Computed values

formula; space group; system; theory; remark; E_f [eV]
monoclinic K2NaInP2; C2/c; neutral potassium vacancy defect, 24-atom supercell, referenced to the pure elements; PBEsol; -; 1.85
trigonal ordered Hf0.6Zr0.4S1.8Se0.2; P3m1; neutral zirconium vacancy defect (site 2 of 2), 45-atom supercell, referenced to the pure elements; rVV10; -; 7.04
ScPtIn2; C2/m; neutral O interstitial, 32-atom cell, from the pure elements; PBEsol; -; -2.43
SnSi6Ge7; Cm; neutral Ge vacancy (site 4 of 7), 42-atom cell, from the pure elements; HSE06; doubtful: it includes the strain energy of another functional's geometry; 2.46
triclinic HgZn6Te7; P1; neutral tellurium vacancy defect (site 2 of 7), 28-atom supercell, referenced to the pure elements; HSE06; -; 3.28
Li2BiSbTe4; P2/m; neutral Sb-on-Bi antisite, 32-atom cell, from the pure elements; optB88-vdW; doubtful: it includes the strain energy of another functional's geometry; 0.33
orthorhombic Ga5Al2As7; Imm2; neutral aluminum vacancy defect, 28-atom supercell, referenced to the pure elements; PBEsol; doubtful; 3.51
hexagonal ScZrPd4Ga2; P-6m2; neutral zirconium vacancy defect, 32-atom supercell, referenced to the pure elements; r²SCAN+SOC; doubtful: it includes the strain energy of another functional's geometry; 3.36
cubic Ti3Ge; Pm-3n; neutral germanium vacancy defect, 32-atom cell, Ge-rich growth conditions; PET-OMAD-S (machine-learned potential); -; 4.23
orthorhombic Ta4IrC2; Cmcm; neutral tantalum vacancy defect (4-fold site), 42-atom supercell, referenced to the pure elements; PBEsol; -; 5.11
Hg4SeTe3; Pmn21; neutral H interstitial, 32-atom cell, from the pure elements; PET-MAD-S 1.6 (machine-learned potential); -; 0.53
orthorhombic TaWSe4; Pmma; neutral tungsten vacancy defect, 24-atom supercell, referenced to the pure elements; PET-OMAD-S (machine-learned potential); doubtful: it includes the strain energy of another functional's geometry; 4.22